According to RPBE on r2SCAN geometries, Ca solute in MoC (P-6m2, no. 187) (rich limits from the elemental reference phases or the onset of spontaneous vacancy formation, neglecting secondary compound phases) (remark: the same calculation in r2SCAN missed its lab check; this route is in doubt) has an equilibrium activation energy of diffusion by Mo vacancies, from its most stable site (Mo-rich) of 7.82 eV and an equilibrium activation energy of diffusion by Mo vacancies, from its most stable site (C-rich) of 7.46 eV.